Calculated properties

Calculations on CuInSnTe4 (space group I-4) with MACE-MPA-0 (machine-learned potential) yield a shear modulus (Hill average) of 13.30 GPa, a Young's modulus (Hill average) of 33.82 GPa, an elastic constant C11 of 33.24 GPa, an elastic constant C12 of 17.63 GPa, an elastic constant C13 of 20.91 GPa and an elastic constant C33 of 37.70 GPa.
Calculations on monoclinic Ta₂VCo₂Ru (space group C2/m, no. 12) with MACE-MPA-0 (machine-learned potential) yield a shear modulus (Hill average) of 90.72 GPa, a Young's modulus (Hill average) of 241.8 GPa, a Poisson's ratio (Hill average) of 0.333, a longitudinal speed of sound in a polycrystal of 5.385 km/s, a transverse speed of sound in a polycrystal of 2.697 km/s and an elastic Debye temperature of 373.5 K.
With DFT (PBEsol), we obtain for MgHg2ZnTeS3 (space group Cm) a shear modulus (Hill average) of 17.71 GPa, a Young's modulus (Hill average) of 48.09 GPa, a highest zone-centre vibration of the computed cell of 332.6 cm⁻¹, an energy of mixing from MgHg2ZnS4 and MgHg2ZnTe4 in the I-42m structure of 21.39 meV/atom, a Poisson's ratio (Hill average) of 0.358 and a longitudinal speed of sound in a polycrystal of 3.674 km/s.
With rigid-ion Morse (force field), we obtain for CaAl2Ge2O8 (space group P-3) a shear modulus (Hill average) of 42.99 GPa, a Young's modulus (Hill average) of 113.2 GPa, an elastic constant C11 of 179.4 GPa, an elastic constant C12 of 92.95 GPa, an elastic constant C13 of 52.70 GPa and an elastic constant C33 of 172.9 GPa.
Calculations on monoclinic BaAg₂SnS₂Se₂ (space group C2, no. 5) with DFT (PBEsol) yield a shear modulus (Hill average) of 14.53 GPa, a Young's modulus (Hill average) of 38.61 GPa, a Poisson's ratio (Hill average) of 0.329, a longitudinal speed of sound in a polycrystal of 3.189 km/s, a transverse speed of sound in a polycrystal of 1.610 km/s and an elastic Debye temperature of 182.1 K.
Calculations on triclinic Al₄S₄IClBr₂ (space group P1, no. 1) with PET-OMat-S+D3(BJ) (machine-learned potential) yield a shear modulus (Hill average) of 8.13 GPa, a Young's modulus (Hill average) of 20.28 GPa, a highest zone-centre vibration of the computed cell of 539.3 cm⁻¹, an energy of mixing from Al2S2ClBr and Al2S2IBr in the Cm structure of -1.135 meV/atom and a Poisson's ratio (Hill average) of 0.247.
Calculations on Fe4Co2Al3Si3 (space group Imm2) with MACE-MPA-0 (machine-learned potential) yield a shear modulus (Hill average) of 134.4 GPa, a Young's modulus (Hill average) of 342.8 GPa, a highest zone-centre vibration of the computed cell of 390.2 cm⁻¹, an energy of mixing from Co2AlSi and Fe2AlSi in the Fm-3m structure of -23.51 meV/atom, a Poisson's ratio (Hill average) of 0.276 and a longitudinal speed of sound in a polycrystal of 8.172 km/s.
With GAM, we obtain for rhombohedral ScCoH₆ (space group R3̄m, no. 166) a shear modulus (Hill average) of 35.06 GPa, a Young's modulus (Hill average) of 90.96 GPa, an elastic constant C11 of 162.8 GPa, an elastic constant C12 of 46.23 GPa and an elastic constant C13 of 36.58 GPa.
With PET-MAD-S 1.6 (machine-learned potential), we obtain for rhombohedral ScVN₂ (space group R3̄m, no. 166) a shear modulus (Hill average) of 162.2 GPa, a Young's modulus (Hill average) of 401.8 GPa, an elastic constant C11 of 467.1 GPa, an elastic constant C12 of 152.2 GPa, an elastic constant C13 of 153.8 GPa and an elastic constant C33 of 454.4 GPa.
Calculations on triclinic SnPbGeCSi₈ (space group P1, no. 1) with SevenNet-l3i5 (machine-learned potential) yield a shear modulus (Hill average) of 25.68 GPa, a Young's modulus (Hill average) of 68.53 GPa, a highest zone-centre vibration of the computed cell of 702.5 cm⁻¹, an energy of mixing from SnPbGe2Si8 and SnPbC2Si8 in the P1 structure of 46.05 meV/atom, a Poisson's ratio (Hill average) of 0.334 and a longitudinal speed of sound in a polycrystal of 4.979 km/s.
With PET-OMAD-S (machine-learned potential), we obtain for tetragonal YScPt₂Sb₂ (space group P4̄m2, no. 115) a shear modulus (Hill average) of 53.30 GPa, a Young's modulus (Hill average) of 137.9 GPa, a highest zone-centre vibration of the computed cell of 233.8 cm⁻¹, an energy of mixing from YPtSb and ScPtSb in the F-43m structure of 9.699 meV/atom, a Poisson's ratio (Hill average) of 0.293 and a longitudinal speed of sound in a polycrystal of 4.354 km/s.
Calculations on tetragonal Al₂PAs (space group I4̄2d, no. 122) with GFN1-xTB (tight binding) yield a shear modulus (Hill average) of 33.84 GPa, a Young's modulus (Hill average) of 87.19 GPa, an elastic constant C11 of 98.12 GPa, an elastic constant C12 of 53.57 GPa, an elastic constant C13 of 54.50 GPa and an elastic constant C33 of 96.75 GPa.
Calculations on tetragonal Sc₂HfWO (space group P4/mmm, no. 123) with CHGNet 0.3.0 (machine-learned potential) yield a shear modulus (Hill average) of 25.59 GPa, a Young's modulus (Hill average) of 71.66 GPa, an elastic constant C11 of 167.9 GPa, an elastic constant C12 of 74.54 GPa, an elastic constant C13 of 113.9 GPa and an elastic constant C33 of 138.4 GPa.
With PET-OMAD-S (machine-learned potential), we obtain for trigonal Sn₃Sb₂Se₆ (space group P3̄1m, no. 162) a shear modulus (Hill average) of 18.08 GPa, a Young's modulus (Hill average) of 47.48 GPa, an elastic constant C11 of 54.38 GPa, an elastic constant C12 of 31.12 GPa, an elastic constant C13 of 34.01 GPa and an elastic constant C33 of 83.20 GPa.
With SevenNet-0 (machine-learned potential), we obtain for MgCu2Se2 (space group P-3m1) a shear modulus (Hill average) of 24.52 GPa, a Young's modulus (Hill average) of 65.44 GPa, an elastic constant C11 of 93.58 GPa, an elastic constant C12 of 54.96 GPa, an elastic constant C13 of 44.70 GPa and an elastic constant C33 of 118.0 GPa.
Calculations on rhombohedral CdAlSbS (space group R3m, no. 160) with DFT-LDA yield a shear modulus (Hill average) of 25.24 GPa, a Young's modulus (Hill average) of 66.37 GPa, an elastic constant C11 of 99.48 GPa, an elastic constant C12 of 41.00 GPa, an elastic constant C13 of 36.74 GPa and an elastic constant C33 of 109.1 GPa.